Calculated properties

At the MS0 level, SbAs3Te3 in Cm, monoclinic (remark: doubtful: it includes the strain energy of another functional's geometry) shows an energy of mixing from Sb4Te3 and As4Te3 in the R-3m structure of 0.706 meV/atom. At the r2SCAN+D3(BJ) level, Sb2As2Te3 in Pm (remark: doubtful: it includes the strain energy of another functional's geometry) shows an energy of mixing from Sb4Te3 and As4Te3 in the R-3m structure of 4.769 meV/atom.